According to DFT (r2SCAN), AcCu2Al (space group R-3m) has a ħω_p (intraband, unscreened) of 4.88 eV, a lowest unscreened intraband plasma energy over electric-field directions of 3.82 eV, an energy of the lowest plasmon mode of 12.08 eV, a localized surface plasmon resonance quality factor −ε_1/ε_2 at 633 nm of 0.89, a solar absorptivity of the opaque material of 37 % and a daylight transmittance of a 10 nm film of 38 %.
At the DFT (r2SCAN) level, Ca2PtGe2 (space group C2/m) shows a ħω_p (intraband, unscreened) of 3.46 eV, a lowest unscreened intraband plasma energy over electric-field directions of 2.00 eV, an energy of the lowest plasmon mode of 13.62 eV, a solar absorptivity of the opaque material of 52 %, a daylight transmittance of a 10 nm film of 32 % and a hyperbolic window width of 0.06 eV.
At the DFT (r2SCAN) level, Mg3 Pt12 Ti1 (space group P4/mmm, #123) shows a ħω_p (intraband, unscreened) of 4.70 eV, a lowest unscreened intraband plasma energy over electric-field directions of 3.94 eV, an energy of the lowest plasmon mode of 21.01 eV, a localized surface plasmon resonance quality factor −ε_1/ε_2 at 633 nm of 0.23, a solar absorptivity of the opaque material of 34 % and a daylight transmittance of a 10 nm film of 13 %.
According to DFT (r2SCAN), CaSi2 (calcium disilicide) (space group P6_3mc, #186) has a ħω_p (intraband, unscreened) of 2.27 eV, a lowest unscreened intraband plasma energy over electric-field directions of 2.17 eV, an energy of the lowest plasmon mode of 0.58 eV, an interband transition threshold of 0.98 eV, a width of the transparency window above the plasmon of 0.40 eV and a solar absorptivity of the opaque material of 61 %.
At the DFT (r2SCAN) level, Al8 Ir2 Pd1 (space group Immm, #71) shows a ħω_p (intraband, unscreened) of 4.16 eV, a lowest unscreened intraband plasma energy over electric-field directions of 3.65 eV, an energy of the lowest plasmon mode of 18.29 eV, a solar absorptivity of the opaque material of 44 %, a daylight transmittance of a 10 nm film of 21 % and a hyperbolic window width of 0.00 eV.
At the r2SCAN+rVV10 level, Bi1 In2 Te1 (space group R-3m, #166) shows a ħω_p (intraband, unscreened) of 6.00 eV, an energy of the lowest plasmon mode of 13.63 eV, a localized surface plasmon resonance quality factor −ε_1/ε_2 at 633 nm of 0.03, a solar absorptivity of the opaque material of 36 %, a daylight transmittance of a 10 nm film of 14 % and a hyperbolic window width of 0.00 eV.
At the DFT (r2SCAN) level, Ag2 La3 Mg1 (space group P4/mmm, #123) shows a ħω_p (intraband, unscreened) of 3.83 eV, a lowest unscreened intraband plasma energy over electric-field directions of 3.63 eV, an energy of the lowest plasmon mode of 10.45 eV, a localized surface plasmon resonance quality factor −ε_1/ε_2 at 633 nm of 0.37, a solar absorptivity of the opaque material of 40 % and a daylight transmittance of a 10 nm film of 31 %.
According to DFT (r2SCAN), In5 La4 Ru2 (space group P2/m, #10) has a ħω_p (intraband, unscreened) of 3.21 eV, a lowest unscreened intraband plasma energy over electric-field directions of 2.72 eV, an energy of the lowest plasmon mode of 12.10 eV, a localized surface plasmon resonance quality factor −ε_1/ε_2 at 633 nm of 0.37, a solar absorptivity of the opaque material of 38 % and a daylight transmittance of a 10 nm film of 28 %.
At the DFT (r2SCAN) level, VAuGa (space group P4/nmm) shows a ħω_p (intraband, unscreened) of 3.70 eV, a lowest unscreened intraband plasma energy over electric-field directions of 1.35 eV, an energy of the lowest plasmon mode of 13.45 eV, a solar absorptivity of the opaque material of 44 %, a daylight transmittance of a 10 nm film of 17 % and a hyperbolic window width of 0.07 eV.
According to DFT (r2SCAN), Ga1 In4 Y5 (space group P4/mmm, #123) has a ħω_p (intraband, unscreened) of 3.46 eV, a lowest unscreened intraband plasma energy over electric-field directions of 2.84 eV, an energy of the lowest plasmon mode of 12.68 eV, a localized surface plasmon resonance quality factor −ε_1/ε_2 at 633 nm of 0.10, a solar absorptivity of the opaque material of 40 % and a daylight transmittance of a 10 nm film of 18 %.
According to DFT (r2SCAN), Pd1 Zn5 (space group Cmmm, #65) has a ħω_p (intraband, unscreened) of 8.55 eV, a lowest unscreened intraband plasma energy over electric-field directions of 8.16 eV, an energy of the lowest plasmon mode of 12.86 eV, a localized surface plasmon resonance quality factor −ε_1/ε_2 at 633 nm of 0.84, a solar absorptivity of the opaque material of 23 % and a daylight transmittance of a 10 nm film of 23 %.
According to DFT (r2SCAN), Ca1 Cu4 Y1 (space group Immm, #71) has a ħω_p (intraband, unscreened) of 5.02 eV, a lowest unscreened intraband plasma energy over electric-field directions of 4.25 eV, an energy of the lowest plasmon mode of 11.49 eV, a localized surface plasmon resonance quality factor −ε_1/ε_2 at 633 nm of 1.1, a solar absorptivity of the opaque material of 32 % and a daylight transmittance of a 10 nm film of 41 %.
At the DFT (r2SCAN) level, Pt3 Zn1 (space group C2/m, #12) shows a ħω_p (intraband, unscreened) of 5.91 eV, a lowest unscreened intraband plasma energy over electric-field directions of 4.78 eV, a localized surface plasmon resonance quality factor −ε_1/ε_2 at 633 nm of 0.56, a solar absorptivity of the opaque material of 30 %, a daylight transmittance of a 10 nm film of 23 % and a hyperbolic window width of 0.00 eV.
According to DFT (r2SCAN), Ga1 Ni3 Sn4 Y2 (space group P-4m2, #115) has a ħω_p (intraband, unscreened) of 4.00 eV, a lowest unscreened intraband plasma energy over electric-field directions of 2.80 eV, an energy of the lowest plasmon mode of 14.49 eV, a solar absorptivity of the opaque material of 47 %, a daylight transmittance of a 10 nm film of 26 % and a hyperbolic window width of 0.00 eV.
At the DFT (r2SCAN) level, Sc1 Zn3 (space group P6_3/mmc, #194) shows a ħω_p (intraband, unscreened) of 4.76 eV, a lowest unscreened intraband plasma energy over electric-field directions of 4.53 eV, an energy of the lowest plasmon mode of 13.86 eV, a localized surface plasmon resonance quality factor −ε_1/ε_2 at 633 nm of 0.59, a solar absorptivity of the opaque material of 33 % and a daylight transmittance of a 10 nm film of 31 %.
According to DFT (r2SCAN), Au1 Ru2 Sc8 (space group Imm2, #44) has a ħω_p (intraband, unscreened) of 1.70 eV, a lowest unscreened intraband plasma energy over electric-field directions of 1.11 eV, an energy of the lowest plasmon mode of 12.55 eV, a solar absorptivity of the opaque material of 48 %, a daylight transmittance of a 10 nm film of 24 % and a hyperbolic window width of 0.00 eV.